hydroxylated α-Al2O3(1-102), with 4.1 terminal OH and 4.1 bridging OH per nm², after replacing 5.8 OH per nm² by F (cell area 1.22 nm²) was studied in rev-vdW-DF2//r²SCAN+rVV10 (remark: a rebuilt layer, which a real surface needn't reach; the starting surface has a lower form), where its shift of the vacuum level from the unmodified surface (against the potential deep in the slab) equals 1.02 eV.